First-principles data

Within rVV10, Li2IrCl6 in R-3 is found to have a lowest optical phonon frequency at Γ (imaginary shown as negative) of 87.28 cm⁻¹. Within HISS, a (110) film of Y4PtIn3 (about 10 Å thick (on the ordered crystal's own axes), with La for the outermost Y) is found to have a calculated energy band gap of 0.00 eV.